Computed values

A sheet of SrI2 (R-3m) (3 layers) was studied in r²SCAN+D3(BJ), where its energy of cleavage equals 0.15 J m-2.
a (0 1 0)-oriented marcasite-type osmium ditelluride surface (6.4-Å-thick slab) was studied in LDA (remark: doubtful: it includes the strain energy of another functional's geometry), where its surface energy equals 1.30 J m-2.
Within r2SCAN, tetragonal Co3Si (I4/mcm, No. 140) (remark: doubtful) is found to have a mean atomic volume of 10.5 Å³/atom.
triclinic CuAg3Zn2Sn2S8 (P1, No. 1) was studied in r2SCAN, where its density equals 4.718 g/cm^3, its average nearest-neighbour interatomic distance equals 2.362 Å, its a equals 6.570 Å, its b equals 6.983 Å, its lattice constant c equals 7.763 Å and its mean bond length at the Cu site for 4-fold coordination equals 2.319 Å.